DFT results

| Crystal | Symmetry | Case | Functional | Remark | m_loc(Mo defect), sign relative to the total moment of the cell [μB] |
|---|---|---|---|---|---|
| tetragonal MoSi2 (molybdenum silicide) | I4/mmm, No. 139 | Mo(Si) | RPBE | it's magnetic in only some functionals | 0.53 |